Simulation summary

## YSc3C3 in P2221
r²SCAN+rVV10 results
cell volume per atom: 14.5 Å^3/atom

## cobalt platinum oxide (Co2Pt3O8) in R-3m
r²SCAN+U results
cell volume per atom: 11.7 Å^3/atom

## cesium vanadium oxide (CsV7O16) in P-4
r2SCAN results
cell volume per atom: 14.0 Å^3/atom

## sodium tantalum nitride (NaTa2N3) in P63/mmc
r2SCAN results
cell volume per atom: 11.8 Å^3/atom

## Al3 B1 Ca1 O7 in C2
HSE06 results
cell volume per atom: 11.4 Å^3/atom

## B2 Cs1 Ta8 Te8 in P4/m
r2SCAN results
cell volume per atom: 26.7 Å^3/atom

## Au14 C16 P1 S1 Zr32 in P21/m
r2SCAN results
cell volume per atom: 16.8 Å^3/atom

## AgZn2GaSe4 in I-42m
r2SCAN results
cell volume per atom: 23.8 Å^3/atom

## Mg15Pt16 intermetallic in P4/mmm, NSP calculation
r2SCAN results
cell volume per atom: 15.7 Å^3/atom

## Tl2Mg12Zn12Te13Se13 in P1
HSEsol results
cell volume per atom: 27.7 Å^3/atom

## cesium vanadium nitride (CsVN2) in Fd-3m
r²SCAN+rVV10 results
cell volume per atom: 17.8 Å^3/atom

## KBa5Po(BO3)3 in P63mc
HSE06 results
cell volume per atom: 19.9 Å^3/atom